[DFT-PBE] CoNi3Si8 in Pm-3m, Ge substituting for Si, 1 in 16: substitution energy = 0.59 eV
[HSE06@PBE] chalcopyrite LiAlTe2: calculated band gap = 2.98 eV
[DFT-PBEsol] trigonal PdNiSi in P31m: DOS near EF (about ±0.4 eV) = 0.259 states/eV per atom
[rev-vdW-DF2] trigonal TiMoSeTe3 in P3m1, antimony-on-molybdenum substitution, on 1 of 4 sublattice sites: unit cell dimension a = 3.634 Å, c lattice constant = 13.97 Å, average distance from the dopant site to its 6 nearest neighbors = 3.009 Å, volumetric strain based on volume per atom = 4.587 %
[PBE+D4] monoclinic Cs2O6BrCl in Cm, (010) surface, 9.6 Å thick: EA = 2.30 eV
[DFT-r2SCAN] LiCdPtSn in F-43m, neutral Sn-on-Pt antisite, 32-atom cell, from the pure elements: E_f = 2.75 eV
[MACE-MPA-0 (machine-learned potential)] orthorhombic SrPbHfTiO6 in Pmmm: mean atomic volume = 13.3 Å3/atom
[DFT-PBE] cubic MgZnRh4O8 in F-43m: unit cell dimension a = 8.620 Å
[DFT-PBEsol] rhombohedral In2Al3As4Sb in R3m, (11-20) surface, 4.2 Å thick: EA = 3.74 eV
[WC] trigonal CSi7 in P3m1, (11-20) surface, 9.1 Å thick: EA = 4.39 eV
[BLYP] hexagonal close-packed Li: DOS near EF (about ±0.4 eV) = 0.466 states/eV per atom
[PET-OMAD-S (machine-learned potential)] tetragonal Al3Sn in I4/mmm, (100) surface, 4.3 Å thick: surface energy σ = 0.66 J/m²
[rev-vdW-DF2] hexagonal NbMoB4 in P6/mmm, hafnium-on-niobium substitution, on 1 of 4 sublattice sites (remark: doubtful: it includes the strain energy of another functional's geometry): substitution energy = -0.91 eV
[PET-OMat-S (machine-learned potential)] hexagonal Mn3Ir in P6_3/mmc, (10-10) surface, 4.4 Å thick: surface energy σ = 2.65 J/m²
[DFT-PBEsol] monoclinic TiTaAl6 in C2/m, (010) surface, 3.8 Å thick: mean nearest-neighbor separation = 2.664 Å, geometric slab thickness excluding atomic radii = 2.090 Å, shortest interatomic distance = 2.623 Å
[PBE+D3(BJ)] monoclinic BiSb3Se3Te3 in Cm, chlorine-on-selenium substitution (next to 6 Sb), on 1 of 9 sublattice sites (remark: doubtful): total spin moment ms of the cell = 0.120 μB, largest single-site spin moment (m_max) = 0.008 μB
[WC] Cs2KGaCl6 in F-43m (remark: doubtful: the cell and its end members may not have kept one structure): energy of mixing ΔE_mix (reference states: Cs3GaCl6 and K3GaCl6, both in space group Fm-3m) = 36.16 meV/atom
[HSEsol] Bi2Te2Se, neutral bismuth on the selenium site in a sheet, 35-atom host supercell: IP = 5.51 eV
[vdW-DF-C09] Pd in Fm-3m, (110) surface, 5.5 Å film: DOS near EF (about ±0.2 eV) = 2.232 states/eV per atom
[DFT-PBE] monoclinic Pb2SeTe in Pm, neutral lead on the tellurium site (site 3 of 3), 24-atom host supercell: average outward relaxation of the first-neighbor shell around the defect = 0.004 Å, maximum displacement of a host atom from its unrelaxed position = 0.060 Å
[DFT-PBE] Ge7Si3 in Cm, Al substituting for Si (site 2 of 3), 1 in 9 (remark: doubtful): substitution energy = 0.27 eV
[MACE-MPA-0 (machine-learned potential)] cubic Heusler Mn3Ge: mean atomic volume = 12.0 Å3/atom
[DFT-PBEsol] tetragonal Mg2HgSeTe2 in I-4m2, neutral magnesium-site vacancy, +2.4% biaxial strain in the (001) plane of the ordered structure, 30-atom supercell (remark: doubtful): total spin moment ms of the cell = 0.201 μB, largest single-site spin moment (m_max) = 0.023 μB
[HSE06@PBE] monoclinic GaAlO3 in C2/m, (100) surface, 11.8 Å film: EA = 3.44 eV
[DFT-HSE06] PbS in P63mc, (10-10) surface, 7.1 Å film: calculated band gap = 1.49 eV [experiment: bulk PbS (phase not stated): band gap 0.41 eV (bulk value)]
[DFT-r2SCAN] monoclinic In4AlGaAs6 in Cm, neutral indium-site vacancy (site 2 of 2), 36 atoms per supercell, pure elements as reference: E_f = 3.99 eV
[DFT-PBE] Fe2Co2PdPtMnNi in R3m: magnetic moment per atom = 1.74 μB per atom
[DFT-PBEsol] monoclinic Sb2AsS2 in C2/m: shortest interatomic distance = 2.448 Å
[DFT-PBE] tetragonal WMoCuAl5 in P4/mmm, titanium-on-molybdenum substitution, on 1 of 4 sublattice sites: unit cell dimension a = 3.784 Å, c lattice constant = 8.323 Å, average distance from the dopant site to its 12 nearest neighbors = 2.814 Å, volumetric strain based on volume per atom = 0.729 %
[DFT-PBEsol] trigonal Hf2ZrC3 in P-3m1: mean atomic volume = 12.4 Å3/atom
[DFT-r2SCAN] tetragonal Rb2ClI in P4/mmm: calculated lowest direct bandgap = 4.218 eV
[PBE+D3(BJ)] Janus SnSSe: mean atomic volume = 23.9 Å3/atom